{"formula": "LaPtCrO₆", "sg": "P-31c, no. 163", "xc": "DFT (r2SCAN)", "mean Bader basin volume (La) [Å³]": 19.2, "mean Bader basin volume (Pt) [Å³]": 12.2, "mean Bader basin volume (Cr) [Å³]": 6.4, "mean Bader basin volume (O) [Å³]": 13.1}
{"formula": "Hf2ZrRhAu2Al3", "sg": "Amm2", "xc": "DFT (r2SCAN)", "mean Bader basin volume (Hf) [Å³]": 14.3, "mean Bader basin volume (Zr) [Å³]": 14.3, "mean Bader basin volume (Rh) [Å³]": 31.0, "mean Bader basin volume (Au) [Å³]": 30.1, "mean Bader basin volume (Al) [Å³]": 8.7}
{"formula": "copper aluminium diselenide", "sg": "P4₂/m, no. 84", "xc": "r2SCAN+rVV10", "mean Bader basin volume (Cu) [Å³]": 19.6, "mean Bader basin volume (Al) [Å³]": 6.1, "mean Bader basin volume (Se) [Å³]": 37.1}
{"formula": "La5RuSn2", "sg": "Pbam", "xc": "DFT (r2SCAN)", "mean Bader basin volume (La) [Å³]": 27.0, "mean Bader basin volume (Ru) [Å³]": 34.4, "mean Bader basin volume (Sn) [Å³]": 43.0}
{"formula": "La3Al5", "sg": "Cmcm", "xc": "DFT (r2SCAN)", "mean Bader basin volume (La) [Å³]": 25.6, "mean Bader basin volume (Al) [Å³]": 26.6}
{"formula": "SrAg₃Cd₂", "sg": "P6/mmm, no. 191", "xc": "DFT (r2SCAN)", "mean Bader basin volume (Sr) [Å³]": 21.1, "mean Bader basin volume (Ag) [Å³]": 23.9, "mean Bader basin volume (Cd) [Å³]": 22.2}
{"formula": "Na2BaCuV2O8", "sg": "C2/c", "xc": "r2SCAN+U", "mean Bader basin volume (Na) [Å³]": 8.4, "mean Bader basin volume (Ba) [Å³]": 23.1, "mean Bader basin volume (Cu) [Å³]": 9.7, "mean Bader basin volume (V) [Å³]": 7.4, "mean Bader basin volume (O) [Å³]": 15.3}
{"formula": "La₅Pd₅Pt₂", "sg": "C2/m, no. 12", "xc": "DFT (r2SCAN)", "mean Bader basin volume (La) [Å³]": 22.1, "mean Bader basin volume (Pd) [Å³]": 25.4, "mean Bader basin volume (Pt) [Å³]": 25.5}
{"formula": "Ti₂Ag₃", "sg": "P4/nmm, no. 129", "xc": "DFT (r2SCAN)", "mean Bader basin volume (Ti) [Å³]": 12.7, "mean Bader basin volume (Ag) [Å³]": 19.7}
{"formula": "CsNaIn₂I₄", "sg": "P2/m, no. 10", "xc": "r2SCAN+rVV10", "mean Bader basin volume (Cs) [Å³]": 38.5, "mean Bader basin volume (Na) [Å³]": 11.8, "mean Bader basin volume (In) [Å³]": 34.0, "mean Bader basin volume (I) [Å³]": 56.9}
{"formula": "CsAuSe₃", "sg": "C2/c, no. 15", "xc": "r2SCAN+rVV10", "mean Bader basin volume (Cs) [Å³]": 37.0, "mean Bader basin volume (Au) [Å³]": 29.0, "mean Bader basin volume (Se) [Å³]": 29.7}
{"formula": "CaY₂Pd₃Al₃", "sg": "Amm2, no. 38", "xc": "DFT (r2SCAN)", "mean Bader basin volume (Ca) [Å³]": 13.2, "mean Bader basin volume (Y) [Å³]": 15.7, "mean Bader basin volume (Pd) [Å³]": 29.8, "mean Bader basin volume (Al) [Å³]": 15.2}
{"formula": "elemental bismuth", "sg": "Im-3m, no. 229", "xc": "r2SCAN+rVV10", "mean Bader basin volume (Bi) [Å³]": 30.6}
{"formula": "PdO2", "sg": "P42/mnm", "xc": "DFT (r2SCAN)", "mean Bader basin volume (Pd) [Å³]": 10.9, "mean Bader basin volume (O) [Å³]": 10.6}
{"formula": "LiNdSn₂", "sg": "Cmcm, no. 63", "xc": "DFT (r2SCAN)", "mean Bader basin volume (Li) [Å³]": 3.3, "mean Bader basin volume (Nd) [Å³]": 23.9, "mean Bader basin volume (Sn) [Å³]": 35.0}
{"formula": "CaLa5P6", "sg": "C2/m", "xc": "r2SCAN+rVV10", "mean Bader basin volume (Ca) [Å³]": 14.5, "mean Bader basin volume (La) [Å³]": 22.2, "mean Bader basin volume (P) [Å³]": 33.7}
{"formula": "MgIn₂Al", "sg": "P4mm, no. 99", "xc": "DFT (r2SCAN)", "mean Bader basin volume (Mg) [Å³]": 7.6, "mean Bader basin volume (In) [Å³]": 27.4, "mean Bader basin volume (Al) [Å³]": 26.7}
{"formula": "Eu(TeO₃)Br", "sg": "Pnma, no. 62", "xc": "DFT (r2SCAN)", "mean Bader basin volume (Eu) [Å³]": 15.9, "mean Bader basin volume (Te) [Å³]": 21.0, "mean Bader basin volume (Br) [Å³]": 39.5, "mean Bader basin volume (O) [Å³]": 17.0}
{"formula": "Pd₁₂PtCu₃", "sg": "P4/mmm, no. 123", "xc": "DFT (r2SCAN)", "mean Bader basin volume (Pd) [Å³]": 15.0, "mean Bader basin volume (Pt) [Å³]": 16.7, "mean Bader basin volume (Cu) [Å³]": 11.2}
{"formula": "TlCdRhCl₆", "sg": "P312, no. 149", "xc": "r2SCAN+rVV10", "mean Bader basin volume (Tl) [Å³]": 32.3, "mean Bader basin volume (Cd) [Å³]": 16.1, "mean Bader basin volume (Rh) [Å³]": 13.2, "mean Bader basin volume (Cl) [Å³]": 29.6}
{"formula": "Sr₂PdGe₂", "sg": "C2/m, no. 12", "xc": "DFT (r2SCAN)", "mean Bader basin volume (Sr) [Å³]": 20.4, "mean Bader basin volume (Pd) [Å³]": 27.4, "mean Bader basin volume (Ge) [Å³]": 30.7}
{"formula": "Ba3ZrTa4O15", "sg": "P4/mbm", "xc": "DFT (r2SCAN)", "mean Bader basin volume (Ba) [Å³]": 22.5, "mean Bader basin volume (Zr) [Å³]": 9.7, "mean Bader basin volume (Ta) [Å³]": 9.1, "mean Bader basin volume (O) [Å³]": 14.0}
{"formula": "Tl₄TeCl₂", "sg": "I-42d, no. 122", "xc": "r2SCAN+rVV10", "mean Bader basin volume (Tl) [Å³]": 30.5, "mean Bader basin volume (Te) [Å³]": 41.0, "mean Bader basin volume (Cl) [Å³]": 29.1}
{"formula": "NaPuVBr₆", "sg": "P-31c, no. 163", "xc": "r2SCAN+U", "mean Bader basin volume (Na) [Å³]": 10.3, "mean Bader basin volume (Pu) [Å³]": 21.5, "mean Bader basin volume (V) [Å³]": 12.5, "mean Bader basin volume (Br) [Å³]": 39.3}
{"formula": "Cu2Ge3Te4", "sg": "C2/m", "xc": "r2SCAN+rVV10", "mean Bader basin volume (Cu) [Å³]": 14.9, "mean Bader basin volume (Ge) [Å³]": 20.8, "mean Bader basin volume (Te) [Å³]": 31.2}
{"formula": "Ba4CeZr3O12", "sg": "Im-3m", "xc": "DFT (r2SCAN)", "mean Bader basin volume (Ba) [Å³]": 23.4, "mean Bader basin volume (Ce) [Å³]": 14.5, "mean Bader basin volume (Zr) [Å³]": 10.0, "mean Bader basin volume (O) [Å³]": 14.4}
{"formula": "PtCu₅Al₂", "sg": "Pbam, no. 55", "xc": "DFT (r2SCAN)", "mean Bader basin volume (Pt) [Å³]": 22.2, "mean Bader basin volume (Cu) [Å³]": 13.0, "mean Bader basin volume (Al) [Å³]": 6.7}
{"formula": "Cs6Au5I", "sg": "C2/m", "xc": "DFT (r2SCAN)", "mean Bader basin volume (Cs) [Å³]": 41.7, "mean Bader basin volume (Au) [Å³]": 53.8, "mean Bader basin volume (I) [Å³]": 62.5}
{"formula": "Sc₃HfZr₄", "sg": "Pmm2, no. 25", "xc": "DFT (r2SCAN)", "mean Bader basin volume (Sc) [Å³]": 15.2, "mean Bader basin volume (Hf) [Å³]": 31.5, "mean Bader basin volume (Zr) [Å³]": 27.5}
{"formula": "PdAu₃Al", "sg": "C2/m, no. 12", "xc": "DFT (r2SCAN)", "mean Bader basin volume (Pd) [Å³]": 17.3, "mean Bader basin volume (Au) [Å³]": 19.6, "mean Bader basin volume (Al) [Å³]": 5.8}
{"formula": "RaAcAgS₃", "sg": "C2/m, no. 12", "xc": "r2SCAN+rVV10", "mean Bader basin volume (Ag) [Å³]": 23.3, "mean Bader basin volume (Ra) [Å³]": 30.6, "mean Bader basin volume (Ac) [Å³]": 24.1, "mean Bader basin volume (S) [Å³]": 31.1}
{"formula": "CaAl₁₁", "sg": "I4₁/amd, no. 141", "xc": "DFT (r2SCAN)", "mean Bader basin volume (Ca) [Å³]": 15.1, "mean Bader basin volume (Al) [Å³]": 18.4}